Computed values

Crystal  Symmetry  System  measured  Theory  Remark  top zone-centre optical mode [cm⁻¹]
MoIr5Si4  P4/mmm, no. 123  -  -  MACE-MPA-0 (machine-learned potential)  without LO-TO splitting  365
SrPtO3  P63/mmc, no. 194  -  -  GGA-PBEsol  without LO-TO splitting  619
Co3Ga2B2  Cmmm  -  -  r²SCAN  without LO-TO splitting  882
Al6Pb5  R-3c, no. 167  -  -  GGA-PBEsol  without LO-TO splitting  287
HfTaGe  P4/nmm, no. 129  -  -  PET-OMat-S (machine-learned potential)  without LO-TO splitting  236
Cs2SrSnGeTe4  Cm, no. 8  -  -  SevenNet-0 (machine-learned potential)  without LO-TO splitting  169
gray As  R-3m  +1.2% biaxial strain in the (0001) plane  unstrained As (R-3m): highest zone-centre phonon 257 cm⁻¹ (A1g mode, crystalline arsenic, Raman)  PBEsol+D3(BJ)  without LO-TO splitting  223
In5PAs3Sb  Imm2, no. 44  -  -  GGA-PBEsol  without LO-TO splitting  291
Zn5MnPt6  Immm  -  -  SevenNet-0 (machine-learned potential)  not the ground state; without LO-TO splitting  213
Pb2HgSe2Te  Cm, no. 8  -  -  PET-MAD-S 1.6 (machine-learned potential)  without LO-TO splitting  162
CsAlTe2  Ama2, no. 40  -  -  GGA-PBEsol  without LO-TO splitting  363
Zn3SnSeTe3  R3m, no. 160  -  -  MACE-MPA-0 (machine-learned potential)  without LO-TO splitting  138
HfNb2NiSi4  Pm, no. 6  -  -  MACE-MPA-0 (machine-learned potential)  without LO-TO splitting  428
NiRu4  I4/mmm, no. 139  -  -  PET-OMat-S (machine-learned potential)  without LO-TO splitting  235
CaAu5Si2  Immm, no. 71  -  -  HSE  without LO-TO splitting  369
Fr2AsOF5  I4mm, no. 107  -  -  r2SCAN+D4  without LO-TO splitting  871
Ca8Rh  Fm-3m, no. 225  -  -  GGA-PBEsol  without LO-TO splitting  217
Fe3AlN4  R3m, no. 160  -  -  MACE-MPA-0 (machine-learned potential)  without LO-TO splitting  570
Au2B2S2TeSe  C2, no. 5  -  -  GGA-PBEsol  without LO-TO splitting  661
Rb2Pt3S4  Fmmm, no. 69  -2% biaxial strain in the (001) plane  -  GGA-PBEsol  without LO-TO splitting  390
CsScH2P2O8  P21/c, no. 14  +3% uniaxial strain along [100]  -  r2SCAN+D3(BJ)  without LO-TO splitting  3620
BeHg2Te3  Cmc21, no. 36  -  -  GGA-PBEsol  without LO-TO splitting  449
HfAu2  I4/mmm  at 6 GPa  -  GGA-PBEsol  without LO-TO splitting  159
MgAg2SnS4  I-42m, no. 121  -  -  PET-OMAD-S (machine-learned potential)  without LO-TO splitting  337